compound, space group, case, theory, result
trigonal HfPt2Se5Te, "P3m1, #156", -2.4% biaxial strain in the (0001) plane, vdW-DF3-opt2, electronic DOS in a window of about ±0.2 eV centered on the Fermi energy 0.160 states/eV per atom; energy difference ΔE with respect to the unstrained lattice 11.71 meV per atom; average in-plane stress (tensile positive) -3.214 GPa
cubic IrSn2, "Fm-3m, #225", -, HISS+SOC, electronic DOS in a window of about ±0.2 eV centered on the Fermi energy 0.324 states/eV per atom; mean carrier speed at the Fermi energy 8.595 10⁵ m/s